Computed values

According to r2SCAN+rVV10, the reaction H(g) + Cl* → HCl(g) (abstraction by a radical) at a surface Si atom at a step's edge on H-precovered 4H-SiC(000-1) surface with bilayer steps, bare only where the reaction needs open sites (adjacent Si-H group, surface supercell of 2.62 nm²) has a change in activation energy on including ZPE, with the adsorbed state as the initial state of 0.03 eV, a ΔZPE of the transition state relative to the separated reactants of 0.05 eV, a zero-point vibrational energy (ZPVE) correction to the adsorption energy of the reactant before it reacts of 0.03 eV and a zero-point energy correction to the reaction energy from the separated reactants to the separated products of 0.13 eV.
At the HSE06-D3(BJ)//r2SCAN+rVV10 level, the reaction Ti* + SiF4(g) → [1 Si in Ti's place]* + TiF4(g) at a top Ti atom (originally bonded to 5 O) on bare anatase TiO2(101) (1.55 nm² cell) (remark: not checked against measurements) shows a conversion reaction energy of 1.40 eV.
At the r2SCAN+rVV10//PBE0-D3(BJ) level, the gas-phase reaction Al(EtCp)Cl2 → AlCl2 + EtCp (remark: not checked against measurements) shows an enthalpy of reaction at 298 K of 317.5 kJ/mol.
At the RPBE level, Ru substituting for Al at the Σ5 (310)[001] symmetric tilt grain boundary in CsCl-type NiAl (one solute atom per 0.78 nm²) (remark: not checked against measurements) shows a change in Griffith work of interfacial separation per solute atom (Rice-Wang, negative if embrittling), solute kept at the site where cleavage finds it of 0.58 eV.
According to r2SCAN+rVV10, the reaction Si-O + H2O → Si-OH + H-O of one molecule with one Si-O bond in Si4O5N2 in non-crystalline form (representative site, bond length 1.61 Å, first shell of attacked Si: 3 O + 1 N, first shell of leaving O: 2 Si at 149° to the bond, transition-state value) (remark: a learned potential made the glass) has a Bader effective charge of the Si being attacked of 3.22 e, an AIM charge on the departing oxygen atom of -1.53 e, a Bader charge on the O atom of the molecule of -1.39 e and an AIM charge on the hydrogen atom being transferred of 0.68 e.
At the r2SCAN ΔSCF on HSE06 geometries level, a Si atom (bonded to 4 Si at 2.35 to 2.44 Å; 1.0 Å into the Si from the interface) in a stack of SiO2 on (110) silicon (model 2) (remark: atoms' shifts narrowly missed their lab check; one small model of the interface; the frozen core made Si's shifts 12% too large in test molecules) shows a Si 2p chemical shift from the average binding energy in the bulk-like region of the elemental Si of 0.13 eV.
At the r2SCAN+rVV10//rev-vdW-DF2 level, the Rh(CH3C(O)CHC(CH2)O)(C2H4)2 adsorbate on the Rh(111) slab (remark: the same calculation in rev-vdW-DF2 missed its lab check; the slab's lower magnetic state isn't used) shows a formation energy taking Rh(s), CH4(g), H2O(g) and H2(g) as the reference states of 8.25 eV.
At the optB88-vdW//rev-vdW-DF2 level, adsorbed Mo(N(CH3)2) on Mo(110) (remark: the same calculation in rev-vdW-DF2 missed its lab check) shows a formation energy taking Mo(s), CH4(g), NH3(g) and H2(g) as the reference states of 1.63 eV.
At the optB88-vdW//rev-vdW-DF2 level, the reaction NH* + O* → OH* + N* on Si-terminated C54-TiSi2(111) (remark: not checked against measurements) shows a ΔE of reaction with adsorbates at infinite separation of 0.38 eV.
According to DFT-r2SCAN, vacancy-assisted Cu migration in WSi2 in I4/mmm, no. 139 (on the W sublattice, in a pair with one W vacancy) has a net atomic charge of Cu from Bader analysis, lowest-energy state of 0.03 e, a magnetic moment of the copper atom in the minimum-energy configuration of 0.0 μ_B, a relaxation volume in the lowest-energy state of -2.6 Å3, a closest Cu-Si contact in the lowest-energy structure of 2.51 Å and a closest Cu-W contact in the lowest-energy structure of 3.09 Å.
According to scalar-relativistic Hartree-Fock, a free pair of neutral germanium and gold atoms (zero of energy at infinitely separated atoms, lowest electronic state obtained) (remark: not checked against measurements) has an interaction energy at a separation of 0.8 Å of 529.9 eV, an interaction energy at a separation of 0.9 Å of 328.7 eV, an interaction energy at a separation of 1 Å of 207.9 eV, an interaction energy at a separation of 1.1 Å of 130.5 eV, an interaction energy at a separation of 1.2 Å of 81.94 eV and an interaction energy at a separation of 1.3 Å of 51.59 eV.
According to HSE06 on r2SCAN geometries (VASP), B_Ge at the (111) extrinsic stacking fault in Ge in Fd-3m, no. 227 (q = -1) (remark: not checked against measurements) has a segregation energy at the site closest to the fault plane (negative = bound) of 0.021 eV and an E_seg at the most stable site near the fault, negative for binding of 0.017 eV.
At the ωB97M-V//ωB97X-D3(BJ) level, gaseous CF3CH2CF2 (remark: not checked against measurements) shows an electron affinity (adiabatic) of 1.41 eV.
According to DFT (LDA), Sc-doped wurtzite GaN with Sc on 29.2% of cation sites (0 GPa, one Ga34Sc14N48 quasirandom supercell, spatially uniform +P to −P switching through P6_3/mmc) (remark: the same calculation in r2SCAN+rVV10 missed its lab check; real films switch at far lower fields) has an intrinsic switching field from the maximum slope of the energy path, forward of 21.4 MV/cm and an Ec (intrinsic, max. path slope, backward) of 21.4 MV/cm.
According to DFT-r2SCAN, Na migration by the vacancy mechanism in TaSi2 in P6222 (on Si's site, paired with a vacancy of Si) has a net atomic charge of Na from Bader analysis, lowest-energy state of 0.74 e, a magnetic moment of the sodium atom in the minimum-energy configuration of 0.0 μ_B, a relaxation volume in the lowest-energy state of 5.7 Å3, a closest Na-Ta contact in the lowest-energy structure of 2.64 Å and a closest Na-Si contact in the lowest-energy structure of 2.66 Å.
According to transition-state theory on PBE0-D3(BJ), the gas-phase reaction Ir(allyl)(CO)2 + NH3 → Ir(NH2)(CO)2 + propene (remark: not checked against measurements; the saddle lies below the separated products; the barrier from the reactants' complex may be much higher) has a log10(k′/s⁻¹), with k′ the pseudo-first-order rate constant at 100 Pa co-reactant and 200 °C of -3.2, a log10(k′/s⁻¹), with k′ the pseudo-first-order rate constant at 100 Pa co-reactant and 300 °C of -2.3 and a log10(k′/s⁻¹), with k′ the pseudo-first-order rate constant at 100 Pa co-reactant and 400 °C of -1.5.